Within rVV10, a neutral S vacancy (site 4 of 6) in W3MoS6Te2 (P3m1) (36-atom cell, from the pure elements) is found to have a defect formation energy of 3.5 eV.

Within PBEsol, the neutral palladium vacancy (V_{Pd}) (site 2 of 3) in orthorhombic Fe4PtPd3 (Pmma) (calculated in a cell of 32 atoms) is found to have a DOS near E_F (about ±0.4 eV) of 0.834 states/eV per atom, a DOS spin polarization near E_F of -55.84 %, a total spin magnetic moment of the cell of 51.2 μ_B and a largest atomic spin magnetic moment of 2.963 μ_B.

Within r2SCAN, the neutral yttrium vacancy (V_{Y}) in trigonal YSc2N3 (P-3m1) (24-site supercell, all Δμ = 0 relative to the elemental phases) is found to have a defect formation energy of 9.2 eV.

Within r²SCAN+SOC, Si substituting for C (site 1 of 6) in Ta2Mo3CrC6 (P3m1) (1 in 24) (remark: doubtful: it includes the strain energy of another functional's geometry) is found to have an energy of substitution of 3.0 eV.

Within vdW-DF-cx, the neutral strontium vacancy (V_{Sr}) in hexagonal SrCaNI (P-6m2) (calculated in a cell of 32 atoms) is found to have a total spin magnetic moment of the cell of 2 μ_B and a largest atomic spin magnetic moment of 0.577 μ_B.

V substituting for Nb in Hf4NbC4 (I4/m) (1 in 4) was studied in r²SCAN+rVV10, where its energy of substitution equals 0.4 eV.

monoclinic ordered Zn0.5Hg0.5Se (Cm) was studied in HSE06, where its V/N equals 26 Å³ per atom.

a monoclinic ScMo5(100) slab (C2/m) (14.3 Å thick) was studied in r2SCAN, where its calculated band-gap energy equals 0.0 eV.

Within PBEsol+D3(BJ), a tetragonal AuAl(101) slab (I4/mcm) (10.5 Å thick) is found to have a DOS near E_F (about ±0.2 eV) of 0.339 states/eV per atom.

Br substituting for S (site 2 of 4) in ZrSn3S6Te2 (Cm) (1 in 12) was studied in r2SCAN, where its lattice constant a equals 13.25 angstrom, its length of lattice vector b equals 8.006 angstrom, its c-axis length equals 7.363 angstrom, its average distance from the dopant site to its 3 nearest neighbors equals 2.953 angstrom and its atomic volume change ΔΩ/Ω_0 equals 2.186 %.

a cubic AuAgSb(110) slab (F-43m) (13.6 Å thick) was studied in optB86b-vdW, where its work function Φ equals 4.8 eV.

Within HSE06, a substitutional tantalum impurity at the bismuth site (Ta_{Bi}) in tetragonal La2BiO2 (I4/mmm) (site fraction 1/5) is found to have a DOS near E_F (about ±0.4 eV) of 0.348 states/eV per atom.

Within MACE-MPA-0 (machine-learned potential), TiNbGe (P-62m) (remark: without LO-TO splitting) is found to have a maximum zone-center phonon frequency (no LO-TO splitting) of 314 cm^-1.

A neutral Ge vacancy in V6SnGe (Pm-3) (32-atom cell) was studied in r2SCAN, where its DOS near E_F (about ±0.4 eV) equals 1.189 states/eV per atom.

A film, in (001) orientation, of ScHfAg (~12 Å thick ({001} of the parent tetragonal lattice), outermost Sc replaced by Y) was studied in PBEsol, where its DOS near E_F (about ±0.2 eV) equals 1.388 states/eV per atom.

Within r2SCAN, a substitutional antimony impurity at the bismuth site (Sb_{Bi}) in CuAu-type LiBi (site fraction 1/16) is found to have a DOS near E_F (about ±0.4 eV) of 0.331 states/eV per atom.